With r²SCAN molecular dynamics, we obtain for a recoiling Mg atom in MgO (space group Fm-3m) (bonded to 6 O, 184-atom cell at 0 K, kicked along [0.39 -0.47 -1], 32° from pointing at a bonded neighbour, on a line that passes 1.1 Å from the O atom 1.8 Å ahead) a maximum displacement of the primary knock-on atom after a recoil of 35.7 eV of 2.45 Å, a maximum displacement of the primary knock-on atom after a recoil of 42.8 eV of 2.69 Å, a maximum displacement of the primary knock-on atom after a recoil of 51.4 eV of 3.22 Å, a maximum displacement of the primary knock-on atom after a recoil of 56.3 eV of 3.51 Å and a maximum displacement of the primary knock-on atom after a recoil of 61.6 eV of 4.54 Å.
With rev-vdW-DF2, we obtain for decomposition of surface-bound Rh(CH2CHCH2) to Rh* and CH2CHCH2* on Al/Rh-terminated RhAl (110) (remark: DFT didn't follow the whole path) a Rh–C distance in the transition state, breaking bond of 3.11 Å, a transition-state imaginary-mode wavenumber with immobile slab atoms, sign dropped of 52 cm-1, a transition-state net Bader charge of the adsorbate of -1.35 e and a zero-point vibrational energy correction to the forward reaction barrier of -0.08 eV.
With RPBE, we obtain for Mg_3 cluster on the clean distorted cubic TaN(100) surface (unreacted with the surface) (remark: the same calculation in r2SCAN+rVV10 missed its lab check; a soft, vacancy-free slab, unlike the real crystal) an energy of the heaped or upright form less the flat-lying form of 0.88 eV.
With r²SCAN+rVV10, we obtain for an m-HfO2 (111) slab in vacuum (P21/c, 8 cation layers) (in-plane lattice: relaxed, reference area: as cut, surfaces: bare) (remark: not checked against measurements) a mean d(M–O_2c) at the surface of 1.99 Å, an average Bader charge of surface O_2c of -1.26 e, a mean d(M–O_3c) at the surface of 2.13 Å, an average Bader charge of surface O_3c of -1.33 e, a mean d(M–O_4c) at the surface of 2.19 Å and an average Bader charge of surface O_4c of -1.34 e.